Simulation summary

According to r²SCAN, As2 La1 Ni1 Pd1 in P4/nmm, tetragonal has a mean Bader basin volume (La) of 20.7 Å³, a mean Bader basin volume (Ni) of 13.1 Å³, a mean Bader basin volume (Pd) of 18.2 Å³ and a mean Bader basin volume (As) of 19.6 Å³.
According to r²SCAN, B2 Eu1 Ga2 O7 in C2, monoclinic has a mean Bader basin volume (Eu) of 18.3 Å³, a mean Bader basin volume (Ga) of 9.2 Å³, a mean Bader basin volume (B) of 1.7 Å³ and a mean Bader basin volume (O) of 17.0 Å³.